hexagonal BaAu$_2$ intermetallic (space group P6/mmm), (11$\bar{2}$0) slab, 4.8 Å thick
functional: r²SCAN
remark: doubtful
density of states within about 0.2 eV of the Fermi level: 0.289 states/eV per atom

monoclinic In$_5$GaTe$_2$Se$_4$ (space group Cm), 2D sheet, number of layers: 2
functional: PBE+D3(BJ)
electron effective mass: 0.14 m_e

tetragonal zinc thiogallate (space group I$\bar{4}$2m), (101) slab, 14.0 Å thick
functional: r²SCAN
mean distance to the nearest neighbour: 2.247 Å
distance between the film's outermost nuclei: 13.16 Å
shortest distance between two atoms: 2.139 Å

monoclinic hafnium carbide (Hf$_6$C$_5$) (space group C2/m), Cl substituting for C ($\mathrm{Cl_{C}}$) (site 1 of 3), 20% Cl substitution
functional: PBEsol
lattice constant a: 5.692 Å
lattice constant b: 10.09 Å
lattice constant c: 5.691 Å
mean distance from the doped site to its 6 nearest neighbours: 2.526 Å
change in volume per atom: 5.211 %

YSc4N5 (space group I4/mmm), Hf substituting for Y, 1 in 5
functional: PBEsol
density of states within about 0.4 eV of the Fermi level: 0.069 states/eV per atom

monoclinic TaSbO$_5$ (space group Pm), W substituting for Sb ($\mathrm{W_{Sb}}$), site fraction 1/4
functional: PBE
lattice constant a: 3.905 Å
lattice constant b: 3.879 Å
lattice constant c: 6.887 Å
mean distance from the doped site to its 6 nearest neighbours: 1.957 Å
change in volume per atom: 1.036 %

monoclinic Ge$_2$SiN$_4$ (space group Pm), neutral N-site vacancy ($\mathrm{V_{N}}$) (site 8 of 8), 28-atom supercell, referenced to the pure elements
functional: r2SCAN+D3(BJ)
remark: doubtful: it includes the strain energy of another functional's geometry
formation energy: 2.81 eV

ferroelectric lithium tantalate, (11$\bar{2}$0) slab, 5.1 Å thick
functional: r²SCAN
ionization potential: 6.59 eV

orthorhombic niobium tungsten oxide (NbWO$_4$) (space group Cmmm), (100) slab, 10.6 Å thick
functional: r²SCAN
work function: 4.56 eV

monoclinic ordered W$_{0.5}$Mo$_{0.5}$Si$_2$ (space group C2/m), (100) slab, 3.9 Å thick
functional: PBEsol
work function: 4.52 eV

MgZnSiO4 (space group I212121), neutral Si vacancy, 28-atom cell
functional: PBEsol
mean outward shift of the defect site's first shell of neighbours: 0.198 Å
largest shift of a host atom: 0.575 Å

wurtzite BeO (space group P63mc), (10-10) surface, 9.3 Å film
functional: LDA
calculated smallest direct gap: 6.506 eV
experimental value: bulk BeO (P63mc): band gap 10.6 eV

cubic molybdenum nickel silicide (MoNiSi) (space group F$\bar{4}$3m)
functional: BLYP
remark: doubtful: it includes the strain energy of another functional's geometry
formation energy: 0.13 eV/atom

orthorhombic ordered Mg$_{0.5}$Zn$_{0.5}$O (space group Ama2), (100) slab, 11.5 Å thick
functional: PBE
surface energy: 1.28 J/m2

rhombohedral ordered GaTe$_{0.5}$Se$_{0.5}$ (space group R3m), 2D sheet, 1-layer-thick film
functional: r2SCAN+rVV10
remark: doubtful
ionization potential: 5.71 eV

monoclinic manganese cobalt antimonide (MnCoSb$_4$) (space group P2/m)
functional: SevenNet-l3i5 (machine-learned potential)
bulk modulus: 58 GPa